CCSD(T)//ωB97X-D3(BJ) gives gaseous AsH(NEtMe)2 (name: bis(ethylmethylamino)arsine) (remark: not checked against measurements; the ion is at best metastable) an electron affinity E(optimized neutral) − E(optimized anion) of -0.49 eV and a vertical detachment energy of the anion of 0.89 eV.
DD-PBE0 on HSE06 geometries predicts that the F–Sr complex (FO–SrZr) in m-ZrO2 (charge 0, spin 1/2, on the O site with 3 Zr at a mean 2.09 Å, about C1 symmetry, nucleus: Zr with 7 O at 2.03 to 2.44 Å, 2.05 Å from the atom with the most spin) (remark: this charge is never the stable one; the isotropic part lacks core polarization) has a b(⁹¹Zr) (axial hf coupling, A∥ = a + 2b) of 0.77 MHz.
r2SCAN+rVV10 predicts that the reaction O-Al(OH)(OiPr)* + H2O → O-Al(OH)2* + iPrOH (co-reactant's ligand exchange; following O-H* + AlMe2(OiPr) → O-AlMe(OiPr)* + CH4 and then O-AlMe(OiPr)* + H2O → O-Al(OH)(OiPr)* + CH4; the grafted Al is bonded to one O and one OH of the surface) on α-cristobalite SiO2(101) surface with 4.9 single silanol groups/nm² (lateral cell size 1.63 nm²) has a length of the newly formed Al–O bond in the product of 1.70 angstrom and a length of the newly formed H–O bond in the product of 0.97 angstrom.
B3LYP-D4/C-PCM predicts that the second transition state in the aqueous cleavage of the Si-N bond of SiF3-NHSiH3 (a cluster model of silicon nitride) by HF2⁻ (6 further explicit waters, etchant at 1 mol/L, associative path; at this point: 4 H transfers) has a Si–N(leaving group) distance of 1.731 angstrom and a magnitude of the imaginary wavenumber of 455 1/cm.
HSE06 (relaxed in HSE06) gives interstitial oxygen in amorphous indium gallium zinc oxide (In:Ga:Zn = 3:2:1) (where it rests as peroxide at charge 0, bond lengths O–In 2.28, 2.43, 2.49 Å on one oxygen end and O–In 2.14, 2.20, 2.43 Å on the other) (remark: a learned potential made the glass; not checked against measurements, and a related check on crystals missed; one site in one model) an ε(0/2-) − Ev of 1.09 eV.
r2SCAN ΔSCF on r2SCAN+rVV10 geometries predicts that a surface Zn atom (bonded to 4 O; 1.2 Å below the adsorbate-free surface's top heavy atom) beside intact adsorbed iPrOH on hydroxylated wurtzite ZnO(0001), with 5.6 bridging OH per nm² (coverage 0.92 per nm²) (remark: the slab has an unscreened polarization field; the slab's own field lowers the top's lines by roughly 0.2 eV against the substrate's; its calibration, in a metal, may not carry over; at best metastable, as a reacted form is lower; a bond of the surface opens) has a binding energy Eb of the zinc 2p3/2 level with respect to the vacuum level of the surface without adsorbates (calibrated to one measured line) of 1024.21 eV.
ωB97X-D3(BJ) gives gaseous Sb(tBu)Cl2⁺ (doublet, cation of: (tert-butyl)dichloroantimony) a Hirshfeld charge on Sb of 0.63 e, a Hirshfeld charge on the tert-butyl group of 0.47 e, a partial charge per Cl atom (Hirshfeld) of -0.05 e, a Hirshfeld spin density on Sb of 0.38, a tBu Hirshfeld spin population of 0.52 and an unpaired spin population on each chlorine from Hirshfeld analysis of 0.05.
HISS gives Cr on La's site in hexagonal La2O3 in P-3m1 (net spin 3 μB at charge 0 and 4 μB at charge -1) (remark: such values missed their lab check) a relaxation energy in charge state 0, from the equilibrium geometry of charge state -1 of 1.86 eV and a relaxation energy in charge state -1, from the equilibrium geometry of charge state 0 of 2.04 eV.